Simulation summary

With DFT (r2SCAN), we obtain for the (331) surface of blue gold (AuIn2) a surface energy of 0.67 J/m2.

As measured, CoP (Pnma) has a density of 6.24 g/cm³ (MnP type). Calculations on CoP in Pnma with DFT (r2SCAN) yield a density of 6.61 g/cm³, an energy above competing phases of -18 meV/atom, a cohesive energy of 4.55 eV/atom and a states at Fermi level of 0.31 per eV per atom.

With DFT (r2SCAN), we obtain for TiV5 in C2/m, #12 a density of 5.81 g/cm³, an energy above competing phases of 11 meV/atom, a cohesive energy of 4.67 eV/atom and a states at Fermi level of 0.89 per eV per atom.

With DFT (r2SCAN), we obtain for Ca3PCl3 in Pm-3m, #221 a formation energy of -2.32 eV/atom.

Calculations on LaAsSe3 in Pna21, #33 with DFT (r2SCAN) yield a shear modulus of 18 GPa and a Young's modulus of 47 GPa.

With hybrid DFT (HSE06), we obtain for K3AsO4 in I-42m, #121 a calculated least direct gap of 5.31 eV.

Calculations on CaCo2O4 in I41/a, #88 with r2SCAN+U yield a density of 4.76 g/cm³ and an energy above competing phases of 103 meV/atom.

With DFT (r2SCAN), we obtain for Ca2(O2)F2 in C2/m a magnetic moment of 0.00 μB/atom.